Simulation summary

| compound | case | functional | remark | result |
|---|---|---|---|---|
| single Hf dopant replacing a host atom 2.2 Å under the Rh(111) surface | - | r2SCAN+rVV10 on rescaled rev-vdW-DF2 geometries | the same calculation in rev-vdW-DF2 missed its lab check on pure metals; the slab may have a lower magnetic state | formation energy of substitutional Hf on the Rh site (referenced to the elemental solids) -3.20 eV; solute segregation energy (zero at the corresponding site 4.3 Å deep, negative where this site is more stable) -0.63 eV |
| substitutional W atom in the top layer of Mo(110) | - | RPBE on rescaled rev-vdW-DF2 geometries | the same calculation in rev-vdW-DF2 missed its lab check on pure metals | formation energy of substitutional W on the Mo site (referenced to the elemental solids) 0.17 eV; solute segregation energy (zero at the corresponding site 4.4 Å deep, negative where this site is more stable) 0.17 eV |
| one C atom filling a single Si vacancy 5.0 Å beneath the Ni/Si-terminated (010) facet of NiSi | shortest axis b, longest axis c | BEEF-vdW on rescaled rev-vdW-DF2 geometries | the same calculation in rev-vdW-DF2 missed its lab check on pure metals | formation energy of substitutional C at the Si site with respect to CH₄(g) − 2 H₂(g) and Si(s) 4.26 eV |
| W in place of one Mo atom 3.1 Å below the Si-terminated tetragonal MoSi2(112) surface | - | BEEF-vdW on rescaled rev-vdW-DF2 geometries | the same calculation in rev-vdW-DF2 missed its lab check on pure metals | formation energy of substitutional W on the Mo site (referenced to the elemental solids) 0.48 eV; solute segregation energy (zero at the corresponding site 5.0 Å deep, negative where this site is more stable) 0.01 eV |
| Ta in place of one Al atom 4.9 Å below the Al/Sc-terminated Al3Sc(111) surface | - | r2SCAN+rVV10 on rescaled rev-vdW-DF2 geometries | the same calculation in rev-vdW-DF2 missed its lab check on pure metals | formation energy of substitutional Ta on the Al site (referenced to the elemental solids) 1.46 eV |
| Al/Co-terminated CoAl(110) with one Al atom 2.1 Å below the surface replaced by Cl | - | rev-vdW-DF2 | this method missed its lab check on pure metals | Cl-for-Al substitutional energy with μ(Cl) = E(HCl, gas) − ½E(H₂, gas) and μ(Al) = E(solid Al) per atom 4.43 eV; solute segregation energy (zero at the corresponding site 4.1 Å deep, negative where this site is more stable) -0.85 eV |
| γ-TiAl(110) slab with one Zn-for-Al substitution 5.5 Å from its Al-terminated surface | indices in the basis of the four-atom cell's lattice vectors | rev-vdW-DF2 | this method missed its lab check on pure metals | formation energy of substitutional Zn on the Al site (referenced to the elemental solids) 0.39 eV |
| single B-for-Co substitution 0.7 Å under the terminating Si plane of CoSi₂(111) | - | r2SCAN+rVV10 on rescaled rev-vdW-DF2 geometries | the same calculation in rev-vdW-DF2 missed its lab check on pure metals; the thin clean slab is slightly more stable with its upper planes slid | substitution energy of B for Co (B referenced to gas-phase BH₃ minus 3/2 H₂, Co to ferromagnetic bulk Co) 0.10 eV; solute segregation energy (zero at the corresponding site 3.8 Å deep, negative where this site is more stable) -0.30 eV |
| F_Ta defect at a depth of 3.3 Å in N-terminated ε-TaN(10-11) | fluorine relaxes away from the ideal site | RPBE on rescaled rev-vdW-DF2 geometries | the same calculation in rev-vdW-DF2 missed its lab check on pure metals | F-for-Ta substitutional energy with μ(F) = E(HF, gas) − ½E(H₂, gas) and μ(Ta) = E(solid Ta) per atom 4.37 eV |
| O in place of one Si atom 5.1 Å below the Si-terminated PtSi(011) surface | axes b < a < c, O relaxes off the site | BEEF-vdW on rescaled rev-vdW-DF2 geometries | the same calculation in rev-vdW-DF2 missed its lab check on pure metals | energy to replace one silicon atom with oxygen, using gaseous H₂O minus H₂ as the source and solid silicon as the sink 2.72 eV |
| single W dopant replacing a host atom 5.4 Å under the Cu(100) surface | - | rev-vdW-DF2 | this method missed its lab check on pure metals | formation energy of substitutional W on the Cu site (referenced to the elemental solids) 2.01 eV |
| Si in place of one Ni atom 0.7 Å below the Ni-terminated δ-Ni2Si(100) surface | axes b < a < c | RPBE on rescaled rev-vdW-DF2 geometries | the same calculation in rev-vdW-DF2 missed its lab check on pure metals; the clean slab may be magnetic | substitution energy of Si for Ni relative to solid Si and ferromagnetic bulk Ni 0.32 eV |